Simulation summary

According to EV93, the (010) surface plane of CsCNSe (space group Pnma) (slab thickness = 9.5 Å) has an ionization energy of 4.68 eV.
At the HSEsol level, a 2D sheet of P₂WO₈ (space group P3̄m1) (number of layers: 1) shows an electron affinity (EA) of 8.11 eV.
According to PBEsol, ordered Ga₀.₄Al₀.₆N (space group Imm2) has an average electron effective mass of 0.25 m0.
At the r2SCAN+rVV10 level, the (112̄0) surface plane of RuCo₂Ag (space group P3m1) (slab thickness = 7.9 Å) (remark: doubtful: it includes the strain energy of another functional's geometry) shows a surface energy per unit area of 2.08 J/m^2.
At the r2SCAN level, the (112̄0) surface plane of Co₃AgCu₃ (space group R3m) (slab thickness = 3.8 Å) shows a density of states within about 0.2 eV of the Fermi energy of 0.492 states/eV per atom and a max. atomic spin moment m_s of 2.082 Bohr magnetons.
At the EAM (force field) level, Co₂Ni₃ (space group I4/mmm) shows a bulk modulus of 180 GPa.
According to HSE06, the (112̄0) surface plane of ordered Cd₀.₇₅Hg₀.₂₅Te (space group P3m1) (slab thickness = 9.2 Å) has a calculated band gap of 2.08 eV. Measurements on Cd0.75Hg0.25Te (alloy, F-43m) find an optical gap of 1.15 eV (film, electrodeposited as x = 0.72, annealed at 300 C with Hg loss, optical absorption).
According to r2SCAN, the (001) surface plane of Ir₂Ni₈Zn (space group C2/m) (slab thickness = 10.9 Å) has a density of states within about 0.2 eV of the Fermi energy of 0.848 states/eV per atom, a spin polarization near E_F of -55.29 % and a max. atomic spin moment m_s of 1.066 Bohr magnetons.
At the PET-OMat-S (machine-learned potential) level, a neutral vacancy on the Mg sublattice in MgPb₂S₂Se (space group I4/mmm) (30-atom supercell, referenced to the pure elements) shows an E_f of 3.18 eV.
At the LDA level, CaPdF₅ (space group C2/c) (remark: doubtful: it includes the strain energy of another functional's geometry) shows a formation energy from the elements of -2.66 eV atom⁻¹.
According to HSE06, the (101̄0) surface plane of Ba₂SrS₃ (space group P3̄m1) (slab thickness = 7.6 Å) has an ionization energy of 5.39 eV.
At the r2SCAN level, Ag₃Pt₂Cu₃ (space group C2/m) shows a calculated band gap of 0.00 eV.